Simulation summary

[rVV10] GeBiTe₃ (R3̄, #148): shear modulus (VRH average) = 13.94 GPa, Hill-averaged Young's modulus = 35.69 GPa, elastic tensor component C11 = 57.81 GPa, elastic tensor component C12 = 18.48 GPa, elastic tensor component C13 = 17.69 GPa, elastic tensor component C33 = 31.12 GPa
[PET-OMat-S+D3(BJ) (machine-learned potential)] AlGaIn₂Sb₂As₂ (P1, #1): shear modulus (VRH average) = 27.18 GPa, Hill-averaged Young's modulus = 69.67 GPa, highest zone-center phonon frequency of the computed cell = 342.8 cm-1, mixing enthalpy with respect to I4̄ In₂GaAlAs₄ and I4̄ In₂GaAlSb₄ = 8.088 meV atom⁻¹, ν_VRH = 0.281, empirical Vickers hardness estimate = 4.104 GPa
[MACE-MPA-0 (machine-learned potential)] Al₄InPSb₄ (R3m, #160): shear modulus (VRH average) = 22.99 GPa, Hill-averaged Young's modulus = 60.14 GPa, elastic tensor component C11 = 85.47 GPa, elastic tensor component C12 = 35.67 GPa, elastic tensor component C13 = 32.25 GPa, elastic tensor component C33 = 99.63 GPa
[HSE06] Lu₂CS (P6₃/mmc, #194): shear modulus (VRH average) = 89.27 GPa, Hill-averaged Young's modulus = 213.9 GPa, elastic tensor component C11 = 241.8 GPa, elastic tensor component C12 = 60.29 GPa, elastic tensor component C13 = 49.80 GPa, elastic tensor component C33 = 259.9 GPa
[PBEsol] Al₁₀ReMn (Imm2, #44): shear modulus (VRH average) = 70.21 GPa, Hill-averaged Young's modulus = 178.3 GPa, highest zone-center phonon frequency of the computed cell = 438.6 cm-1, mixing enthalpy with respect to P6̄2m MnAl₅ and P6̄2m ReAl₅ = 3.850 meV atom⁻¹, ν_VRH = 0.270, polycrystalline longitudinal sound velocity = 6.751 km s⁻¹
[SevenNet-l3i5 (machine-learned potential)] Zn₇S₄TeSe₂ (Cm, #8): shear modulus (VRH average) = 23.91 GPa, Hill-averaged Young's modulus = 63.59 GPa, ν_VRH = 0.330, polycrystalline longitudinal sound velocity = 4.519 km s⁻¹, shear sound speed (polycrystalline) = 2.278 km s⁻¹, Debye temperature (elastic) = 269.7 K
[PET-MAD-S 1.6 (machine-learned potential)] RhSrLiF₆ (P312, #149): shear modulus (VRH average) = 25.27 GPa, Hill-averaged Young's modulus = 66.52 GPa, elastic tensor component C11 = 88.36 GPa, elastic tensor component C12 = 42.21 GPa, elastic tensor component C13 = 49.73 GPa, elastic tensor component C33 = 82.63 GPa
[PET-MAD-S 1.6 (machine-learned potential)] K2ThSnS4 (P2/m): shear modulus (VRH average) = 25.58 GPa, Hill-averaged Young's modulus = 62.68 GPa, ν_VRH = 0.225, polycrystalline longitudinal sound velocity = 4.181 km s⁻¹, shear sound speed (polycrystalline) = 2.490 km s⁻¹, Debye temperature (elastic) = 270.2 K